Calculations on La2NCl3 (P4_2/mcm) with r2SCAN meta-GGA yield an ion-clamped dielectric constant (r²SCAN) of 4.28.
With r2SCAN meta-GGA, we obtain for calcio-olivine (dicalcium silicate) an ion-clamped dielectric constant (r²SCAN) of 2.82.
Calculations on SrTaO2N (strontium tantalum oxynitride) (P4/mbm) with r2SCAN meta-GGA yield an ion-clamped dielectric constant (r²SCAN) of 7.52.
Calculations on YI3 (yttrium iodide) (P6_3/mmc) with r2SCAN meta-GGA yield an ion-clamped dielectric constant (r²SCAN) of 3.78.
With r2SCAN meta-GGA, we obtain for KOCN (potassium cyanate) (Ima2) an ion-clamped dielectric constant (r²SCAN) of 2.29.
Calculations on Cs2LiScF6 (Fm-3m) with r2SCAN meta-GGA yield an ion-clamped dielectric constant (r²SCAN) of 2.37.
Calculations on Tl5Tm2Bi3Te10 (C2/m) with r2SCAN meta-GGA yield an ion-clamped dielectric constant (r²SCAN) of 13.16.
Calculations on Ba2ScAlTe5 (Cmc21) with r2SCAN meta-GGA yield an ion-clamped dielectric constant (r²SCAN) of 7.19.
Calculations on Pb2GaSbO6 (Fm-3m) with r2SCAN meta-GGA yield an ion-clamped dielectric constant (r²SCAN) of 5.65.
Calculations on MgH(BH4) (P61) with r2SCAN meta-GGA yield an ion-clamped dielectric constant (r²SCAN) of 2.16.
Calculations on PbAl2Te4 (I422) with r2SCAN meta-GGA yield an ion-clamped dielectric constant (r²SCAN) of 10.90.
With r2SCAN meta-GGA, we obtain for ordered SrSe0.5S0.5 (R-3m) an ion-clamped dielectric constant (r²SCAN) of 4.52.